First-principles data

Formula  Space group  Method  Result
LaSc5Ir4  P4/mmm  r2SCAN meta-GGA  field gradient Vzz (La) -18.0 ×10²¹ V/m²; field gradient's asymmetry (La) 0.00; quadrupole coupling size (La) 89.4 MHz; highest NQR line (La) 19.2 MHz
RhAsP  P2$_{1}$/c  r2SCAN meta-GGA  elastic constant (C44) 93.9 GPa; elastic constant (C55) 83.5 GPa; elastic constant (C66) 110 GPa; elastic constant (C15) 13.5 GPa; elastic constant (C25) -14.5 GPa; elastic constant (C35) -43.6 GPa
Ta$_{3}$Pt$_{2}$N  P4$_{1}$32  r2SCAN meta-GGA  states at Fermi level with spin-orbit coupling 0.51 per eV per atom; cohesive energy with spin-orbit coupling 7.16 eV/atom
C$_{14}$H$_{11}$CsO$_{4}$  C2/c  r²SCAN+rVV10  electrons per atom (filled shells, O 2p) 4.7; band centre from the valence band top (filled shells, O 2p) -2.76 eV
NaLi$_{3}$ZnTeO$_{6}$  C2  r2SCAN meta-GGA  electrons per atom (filled shells, Zn 3d) 9.9; band centre from the valence band top (filled shells, Zn 3d) -4.10 eV; electrons per atom (filled shells, Te 5s) 0.7; band centre from the valence band top (filled shells, Te 5s) -9.04 eV; electrons per atom (filled shells, Te 5p) 1.3; band centre from the valence band top (filled shells, Te 5p) -5.17 eV
BaCo3(CO3)4  R3  r²SCAN+U shifted to the HSE06 gap  refractive index at 589 nm (across c) 1.83; refractive index at 589 nm (along c) 1.64
C8H28Cu2N12O6S6  P-1  r²SCAN+rVV10  energy above hull 53 meV/atom; cohesive energy 4.13 eV/atom; density 1.88 g/cm³
rhombohedral Cr2S3  R-3  r2SCAN meta-GGA  electron density of states mass 1.2 m_e; effective density of conduction states at 300 K 3.2e+19 per cm³; distance to the next conduction band of its spin 0.00 eV; distance to the conduction bottom of the other spin 0.53 eV; hole mass 1.2 m_e; hole density of states mass 1.5 m_e